Relaxed structures from a DFT study of a free-standing 0.94 nm diameter [100] nanowire of OsSi (Pm-3m); 16 atoms per repeat

They can include metastable forms, forms that only their symmetry keeps from distorting, and reference structures, such as a clean host or a free molecule. Many lattices were held, and may come from another functional.

A wire (8 Os and 8 Si atoms), relaxed in PBEsol:
16
Lattice="2.9396 0 0 0 19.8 0 0 -9.9 17.1473" pbc="T F F"
Os 0 4.95 4.407
Si 1.47 3.399 5.536
Si 1.47 6.501 5.536
Os 0 2.148 7.083
Os 0 7.752 7.083
Os 0 4.95 7.17
Si 1.47 0.844 8.574
Si 1.47 3.494 8.574
Si 1.47 6.406 8.574
Si 1.47 9.056 8.574
Os 0 4.95 9.978
Os 0 2.148 10.064
Os 0 7.752 10.064
Si 1.47 3.399 11.611
Si 1.47 6.501 11.611
Os 0 4.95 12.74

A wire (8 Os and 8 Si atoms), relaxed in r2SCAN:
16
Lattice="2.9396 0 0 0 19.8 0 0 -9.9 17.1473" pbc="T F F"
Os 0 4.95 4.376
Si 1.47 3.436 5.554
Si 1.47 6.464 5.554
Os 0 2.141 7.078
Os 0 7.759 7.078
Os 0 4.95 7.168
Si 1.47 0.851 8.574
Si 1.47 3.486 8.574
Si 1.47 6.414 8.574
Si 1.47 9.049 8.574
Os 0 4.95 9.979
Os 0 2.141 10.069
Os 0 7.759 10.069
Si 1.47 3.436 11.593
Si 1.47 6.464 11.593
Os 0 4.95 12.771

A wire (8 Os and 8 Si atoms, net moment 0.7 μB), relaxed in r2SCAN:
16
Lattice="2.9396 0 0 0 19.8 0 0 -9.9 17.1473" pbc="T F F"
Os 0 4.95 4.375
Si 1.47 3.442 5.56
Si 1.47 6.458 5.56
Os 0 2.138 7.08
Os 0 7.762 7.08
Os 0 4.95 7.169
Si 1.47 0.847 8.574
Si 1.47 3.485 8.574
Si 1.47 6.415 8.574
Si 1.47 9.053 8.574
Os 0 4.95 9.978
Os 0 2.138 10.067
Os 0 7.762 10.067
Si 1.47 3.442 11.587
Si 1.47 6.458 11.587
Os 0 4.95 12.772
